Simulation summary

Al3NbPt12 (P4/mmm, No. 123), neutral vacant aluminum site (site 2 of 2), 32-atom cell, from the pure elements by HSE06 hybrid DFT (remark: doubtful: it includes the strain energy of another functional's geometry) → E_form 4.06 eV
CsKZnSn (P21/m), neutral Sn interstitial, 32-atom cell, from the pure elements by r2SCAN meta-GGA → E_form 1.07 eV
Cu7P (Fm-3m), neutral P-on-Cu antisite (next to 12 Cu), 32-atom cell, P-rich by WC (remark: doubtful: it includes the strain energy of another functional's geometry) → E_form -0.46 eV
AlAs2Ga3P2 (Cmm2, No. 35), neutral phosphorus antisite on the gallium site (site 2 of 2), 32-atom cell, from the pure elements by DFT-LDA (remark: doubtful: it includes the strain energy of another functional's geometry) → E_form 2.46 eV
Ga4Pt3RuY2 (P-4m2, No. 115), neutral ruthenium antisite on the platinum site (5-fold site), 40-atom cell, from the pure elements by optB86b-vdW (remark: doubtful: it includes the strain energy of another functional's geometry) → E_form 1.56 eV
STe (P2_12_12_1, No. 19), neutral sulfur antisite on the tellurium site (site 2 of 2), 32-atom cell, S-rich by r2SCAN+rVV10 (remark: doubtful: it includes the strain energy of another functional's geometry) → E_form -0.09 eV
Rh2NiAl3 (P4/mmm), neutral Ni vacancy, 24-atom cell, from the pure elements by MS0 (remark: doubtful: it includes the strain energy of another functional's geometry) → E_form 1.33 eV
NpB2 (neptunium diboride) (P6/mmm, No. 191), neutral vacant neptunium site, 24-atom cell, B-rich by MACE-MPA-0 (machine-learned potential) → E_form 1.73 eV
ordered Sc0.75Ga0.25N (C2/m, No. 12), neutral vacant nitrogen site (next to 2 Ga and 4 Sc), 32-atom cell, from the pure elements by DFT-LDA (remark: doubtful: it includes the strain energy of another functional's geometry) → E_form 3.28 eV
Hg2Zn3Se4Te (R3m), neutral Zn vacancy (next to 4 Se), 40-atom cell, from the pure elements by SevenNet-l3i5 (machine-learned potential) → E_form 2.36 eV
Cu8ScSn3 (P3m1, No. 156), neutral copper antisite on the tin site (next to 12 Cu, 1 Sc and 3 Sn), 36-atom cell, from the pure elements by r2SCAN meta-GGA → E_form -0.47 eV
Sc2Ge2Te5 (R3m), neutral Ge vacancy (site 2 of 2), 36-atom cell, from the pure elements by SevenNet-l3i5 (machine-learned potential) (remark: doubtful: it includes the strain energy of another functional's geometry) → E_form 0.05 eV